formula; case; functional; remark; result
the reaction CCCC* → CCC* + C* on Ru(0001); -; optB88-vdW//rev-vdW-DF2; not checked against measurements; ΔE_rxn (species adsorbed separately) -0.67 eV
reaction MoCp2Cl* → MoCpCl* + (Cp)* on Mo(110); -; rev-vdW-DF2; this method puts whole depositions too far uphill; ΔE_rxn (species adsorbed separately) -0.42 eV
amorphous SiO2 with 4.1 OH per nm²; reaction O-H* + SiH2I2 → O-SiHI2* + H2, 1.45 nm² cell; ωB97M-V//r2SCAN+rVV10; "not checked against measurements; one patch of a glass that a learned potential made; the slab has a lower form"; "energy of the adsorbed products relative to the separated reactants -1.13 eV; ΔE_rxn (separated reactants → separated products) -1.08 eV; energy required to desorb the gaseous product 0.05 eV"